First-principles data

Compound	Space group	Case	Theory	Remark	Result
GaAl2Sc3N6	No. 156	-	rev-vdW-DF2	-	average electron effective mass 0.28 m_0
NiPt2CoFe2	No. 99	-	DFT (PBEsol)	-	c13 174.4 GPa; c33 313.9 GPa; c44 135.4 GPa; maximum site-projected spin moment 2.853 μB; Poisson's ratio (Voigt–Reuss–Hill average) 0.294; polycrystalline longitudinal sound velocity 5.245 km s⁻¹
Cu2BeSiS4	No. 121	-	HSE12	-	calculated smallest direct gap 3.286 eV
Ga2Ag2Sc	No. 139	-	revTPSS	-	average DOS within approximately ±0.2 eV of the Fermi level 0.639 states/eV per atom
AgRbS	No. 187	-	DFT (PBEsol)	without LO-TO splitting	ω_max(Γ) 207 cm^-1
ordered CsBaAs0.5Sb0.5	No. 99	-	DFT (PBEsol)	-	calculated VBM–CBM gap 0.90 eV
GaMnO3	No. 194	at the lattice parameters of NiGaO3	hybrid DFT (HSE06)	-	magnetic moment per atom 0.80 μB/atom
FeS	No. 129	-1% axial strain in the [100] direction	r²SCAN+D3(BJ)	-	min. optical phonon freq. at Γ (imag. as negative) 261.7 cm^-1